crystal, space group, system, method, result, lab value
CdTl2Sb, "P4/nmm, no. 129", -, DFT-r2SCAN, density 9.20 g/cm³; states at Fermi level 0.428 per eV per atom, -
HfMoSi, F-43m, -, DFT-r2SCAN, density 8.73 g/cm³; energy above competing phases 1151 meV/atom; cohesive energy 5.14 eV/atom; states at Fermi level 0.67 per eV per atom, -
PbTiOF4, "C2, no. 5", -, r2SCAN+rVV10, density 6.34 g/cm³; energy above competing phases 73 meV/atom; cohesive energy 5.20 eV/atom, -
Cr2GeSe4, "C2/m, no. 12", -, r2SCAN+rVV10, density 5.50 g/cm³; energy above competing phases 57 meV/atom; cohesive energy 3.81 eV/atom, -
CuPSe3, "P-31m, no. 162", -, DFT-PBEsol, density 5.17 g/cm³; states at Fermi level 0.73 per eV per atom, -
La5Sc3O12, P-1, -, DFT-r2SCAN, density 5.90 g/cm³; energy above competing phases 68 meV/atom; cohesive energy 7.02 eV/atom, -
Si2B3ON5, "Cm, no. 8", no spin, DFT-r2SCAN, density 2.24 g/cm³; cohesive energy 6.50 eV/atom, -
La2Ni3Bi4, "P4mm, no. 99", -, r2SCAN+rVV10, density 10.12 g/cm³; energy above competing phases 51 meV/atom; cohesive energy 4.24 eV/atom; states at Fermi level 0.53 per eV per atom, -
KNaAl2Te4, "I422, no. 97", -, DFT-r2SCAN, density 4.17 g/cm³; energy above competing phases 15 meV/atom; cohesive energy 3.16 eV/atom, -
CuGeI2, P-3m1, -, r2SCAN+rVV10, density 5.42 g/cm³; energy above competing phases 63 meV/atom; cohesive energy 2.94 eV/atom, -
Sr2SnB6S12, "Cc, no. 9", -, DFT (LDA), density 2.95 g/cm³, -
melilite-type Na2LiBe2F7, -, -, DFT-r2SCAN, density 2.49 g/cm³; energy above competing phases 4 meV/atom; cohesive energy 4.77 eV/atom, -
SrNiF6, "R-3m, no. 166", -, r2SCAN+U, density 4.48 g/cm³; energy above competing phases -94 meV/atom, -
LiP5, "Cmc21, no. 36", -, DFT-r2SCAN, density 2.08 g/cm³; cohesive energy 3.29 eV/atom, -
MgNi3C, "Pm-3m, no. 221", -, DFT-PBEsol, density 6.57 g/cm³; states at Fermi level 1.07 per eV per atom, -
cubic NaTaO3, Pm-3m, -, r2SCAN+rVV10, density 6.85 g/cm³; energy above competing phases 30 meV/atom; cohesive energy 6.51 eV/atom, "NaTaO3 (perovskite type, Pnma): density = 7.119 g/cm³ (X-ray cell volume)"
HfHg, "P4/mmm, no. 123", -, DFT-PBEsol, density 15.69 g/cm³; states at Fermi level 0.91 per eV per atom, -
NaIrSi, "P213, no. 198", -, DFT-r2SCAN, density 6.42 g/cm³; energy above competing phases 379 meV/atom; cohesive energy 4.47 eV/atom; states at Fermi level 0.30 per eV per atom, -
NbVB4, "Immm, no. 71", -, DFT-PBEsol, density 6.12 g/cm³; states at Fermi level 0.42 per eV per atom, -
In2ZrSi3O9, P63/m, -, DFT-r2SCAN, density 4.22 g/cm³; energy above competing phases 85 meV/atom; cohesive energy 6.04 eV/atom, -
NbOBr2 (niobium oxide dibromide), "C2, no. 5", -, r2SCAN+D4, density 4.79 g/cm³; energy above competing phases -43 meV/atom, -
ThCoAl, "P-62m, no. 189", -, DFT-r2SCAN, density 9.37 g/cm³; energy above competing phases 11 meV/atom; cohesive energy 5.17 eV/atom; states at Fermi level 0.65 per eV per atom, -
Nb3Pd, Pm-3n, -, DFT-r2SCAN, density 9.23 g/cm³; energy above competing phases 19 meV/atom; cohesive energy 6.01 eV/atom; states at Fermi level 1.04 per eV per atom, -
Th2FeSi3, P6/mmm, -, r2SCAN+rVV10, density 8.38 g/cm³; energy above competing phases -20 meV/atom; cohesive energy 6.03 eV/atom; states at Fermi level 0.40 per eV per atom, -
K2ZnO2, "Ibam, no. 72", -, DFT-r2SCAN, density 3.49 g/cm³; energy above competing phases -18 meV/atom; cohesive energy 3.25 eV/atom, "density = 3.36 g/cm³ (single crystal, directly measured, not X-ray)"
NiAl, P213, -, DFT-r2SCAN, density 5.93 g/cm³; energy above competing phases 34 meV/atom; cohesive energy 4.76 eV/atom; states at Fermi level 0.27 per eV per atom, "NiAl (B2, Pm-3m): density = 5.9 g/cm³ (approximate)"
CaBN, "C2/m, no. 12", -, DFT-r2SCAN, density 2.70 g/cm³; energy above competing phases 79 meV/atom; cohesive energy 5.39 eV/atom; states at Fermi level 0.21 per eV per atom, -
PdAs3, "Im-3, no. 204", -, r2SCAN+rVV10, density 6.77 g/cm³; energy above competing phases 60 meV/atom; cohesive energy 3.62 eV/atom; states at Fermi level 0.55 per eV per atom, -
MgS (magnesium sulfide), "P63/mmc, no. 194", -, r2SCAN+rVV10, density 2.23 g/cm³; energy above competing phases 68 meV/atom; cohesive energy 4.08 eV/atom, "MgS (Fm-3m): density = 2.7 g/cm³, cohesive energy = 185 kcal/mol (298 K)"
TiH3 (titanium trihydride), "Pm-3n, no. 223", -, DFT-r2SCAN, density 3.71 g/cm³; energy above competing phases 177 meV/atom; states at Fermi level 0.28 per eV per atom, -
Ca2PdPt, "Fm-3m, no. 225", -, DFT-PBEsol, density 7.77 g/cm³; states at Fermi level 0.23 per eV per atom, -
ZrNI (zirconium nitride iodide), "R-3m, no. 166", -, r2SCAN+rVV10, density 6.10 g/cm³; energy above competing phases 13 meV/atom; cohesive energy 5.73 eV/atom, "ZrNI (FeOCl type, Pmmn): density = 5.31 g/cm³ (X-ray density, X-ray powder diffraction)"